DFT results

Task: estimate the HSE06 on r2SCAN geometries result for Cu on an interstitial site at the Shockley partial with a 90° angle between Burgers vector and dislocation line in cubic Si (elemental silicon) (Fd-3m) (Burgers vector 1/6⟨112⟩, line along ⟨110⟩, glide plane (111), core structure: glide set, with the single-period reconstruction, one defect per 15.4 Å of line) (remark: the same calculation in r2SCAN missed its lab check; the clean core has a lower form, which was corrected for).
Answer: segregation energy to the dislocation for charge state +1, sign chosen so that positive means attraction 0.39 eV, segregation energy to the dislocation for charge state 0, sign chosen so that positive means attraction 0.76 eV and segregation energy to the dislocation for charge state -1, sign chosen so that positive means attraction 1.04 eV